Crystal; Symmetry; Case; Theory; Remark; Substitution energy E_sub [eV]
AuCo2Sc5; Fmmm, no. 69; Li-on-Au substitution (Li(Au)), 1 in 4; GGA-PBEsol; -; 2.5
tetragonal pentamolybdenum trisilicide; -; Sb-on-Si substitution (Sb(Si)) (next to 8 Mo and 2 Si), 1 in 18; DFT-LDA; doubtful: it includes the strain energy of another functional's geometry; 3.3
Al8Cu4Zr; C2/m, no. 12; Zn-on-Al substitution (Zn(Al)) (12-fold site), 1 in 16; HSE; doubtful: it includes the strain energy of another functional's geometry; -0.2
chalcopyrite cadmium silicon arsenide; -; N-on-As substitution (N(As)), 1 in 16; HSE; -; 0.5